First-principles data

When orthorhombic AuNa₃Ge₄ [Pmmn] is calculated with r2SCAN, the absorption of a small sphere in water (400 to 700 nm) is 12 μm²/μm³ and the absorption of a small sphere in water (700 to 1350 nm) is 4.4 μm²/μm³. We ran r2SCAN on monoclinic SrP₂O₆ (strontium metaphosphate) [C2/c] and found that its hole mass (at 3° from a) is 3.2 m_e, its hole mass (at 3° from the normal to the ab plane) is 8.6 m_e and its hole mass (along b) is 40 m_e. We ran r2SCAN on monoclinic Li₂BiCO₇P [P2₁] and found that its calculated least direct gap is 4.52 eV and its calculated band gap with spin-orbit coupling is 3.49 eV. When monoclinic C₆H₈Cl₂CuN₂ [C2/m] is calculated with r2SCAN+rVV10, the electron density of states mass is 14 m_e, the effective density of conduction states at 300 K is 1.3e+21 per cm³, the distance to the next conduction band of its spin is 0.00 eV, the hole mass is 15 m_e, the hole density of states mass is 15 m_e and the effective density of valence states at 300 K is 1.4e+21 per cm³. When orthorhombic ZnY₂Si₃ [Imm2] is calculated with r2SCAN, the states at the Fermi level per eV per atom of its element (Y 4d) is 0.31, the states at the Fermi level per eV per atom of its element (Zn 3d) is 0.007 and the states at the Fermi level per eV per atom of its element (Si 3p) is 0.086. When tetragonal Al₂Rh₂Sr [P4/nmm] is calculated with r2SCAN, the electrons per atom (filled shells, Rh 4d) is 8.7, the band centre from the Fermi level (filled shells, Rh 4d) is -2.44 eV, the electrons per atom (filled shells, Al 3p) is 2.0 and the band centre from the Fermi level (filled shells, Al 3p) is -2.87 eV. We ran r2SCAN on rhombohedral AlLaF₆ [R-3m] and found that its nearest neighbours (Al–F) is 1.80 Å and its nearest neighbours (La–F) is 2.58 Å. When Ta3MnRu2 [Cmmm] is calculated with r2SCAN, the nearest neighbours (Ta–Mn) is 2.63 Å and the nearest neighbours (Ta–Ru) is 2.68 Å. When trigonal NiPbCsF₆ [P312] is calculated with r2SCAN+U shifted to the HSE06 gap, the refractive index at long wavelengths is 1.60, the electronic permittivity is 2.57, the refractive index at 589 nm is 1.67, the birefringence at long wavelengths is 0.075, the birefringence at 589 nm is 0.189 and the onset of direct absorption at 1 per μm is 1.57 eV. When Mg6AgIn [P-6m2] is calculated with r2SCAN, the volume is 20.9 Å³ per atom. We ran r2SCAN on orthorhombic IrRuFeNb [Pmmm] and found that its field gradient Vzz (Ru) is -6.83 ×10²¹ V/m², its field gradient's asymmetry (Ru) is 0.98, its quadrupole coupling size (Ru) is 75.9 MHz and its highest NQR line (Ru) is 20.2 MHz. We ran r2SCAN shifted to the HSE06 gap on orthorhombic CrThO₁₀I₂ [P2₁2₁2₁] and found that its onset of direct absorption at 1 per μm is 4.00 eV, its calculated onset above band gap is 0.05 eV, its onset of direct absorption at 10 per μm is 4.11 eV, its direct absorption at 589 nm is 0.00 per μm and its efficiency of an ideal solar cell 0.5 μm thick by direct absorption is 0.0 %. We ran r2SCAN on PdPt7Si2 [I4/mmm] and found that its unscreened plasma energy of free electrons is 5.11 eV, its least unscreened plasma energy over polarisations is 3.85 eV, its lowest plasmon is 18.66 eV, its plasmonic quality −ε1/ε2 at 633 nm is 0.45, its sunlight absorbed by an opaque piece is 34 % and its daylight through a 10 nm film is 26 %. When monoclinic EuKGeS₄ [P2₁] is calculated with r2SCAN+rVV10, the states at the Fermi level per eV per atom of its element (Eu 5d) is 0.043, the states at the Fermi level per eV per atom of its element (Eu 4f) is 1.35, the states at the Fermi level per eV per atom of its element (Ge 4s) is 0.002, the states at the Fermi level per eV per atom of its element (Ge 4p) is 0.006 and the states at the Fermi level per eV per atom of its element (S 3p) is 0.23. We ran r2SCAN+rVV10 on monoclinic Bi₃In₂Sr₂ [C2/m] and found that its electrons per atom (filled shells, In 5s) is 1.4, its band centre from the Fermi level (filled shells, In 5s) is -5.25 eV, its electrons per atom (filled shells, In 5p) is 1.8, its electrons per atom (filled shells, Bi 6s) is 1.7, its band centre from the Fermi level (filled shells, Bi 6s) is -10.98 eV and its electrons per atom (filled shells, Bi 6p) is 3.9. When C38H8F20Mo2N2O8 [P-1] is calculated with r2SCAN+rVV10, the electron mass (at 11° from a) is 12 m_e.